Compound, Space group, System, Functional, Result
La₆Sb₃Se₂S, "C2/m, No. 12", under uniaxial strain of +3% in the [010] direction, optB88-vdW, DOS within ~0.4 eV of EF 0.516 states/eV per atom; strain energy per atom 12.39 meV/atom; longitudinal stress in uniaxial tension (+) or compression (−) 3.903 GPa
CaF2-type NiSi₂, -, -, HSE, DOS within ~0.4 eV of EF 0.239 states/eV per atom
PbGe₂, "Cm, No. 8", -, AM05, DOS within ~0.4 eV of EF 0.120 states/eV per atom
rock-salt InAs, Fm-3m, -, HSE, DOS within ~0.4 eV of EF 0.416 states/eV per atom; frequency of the highest optical mode at Γ in the computed cell 164.0 cm^-1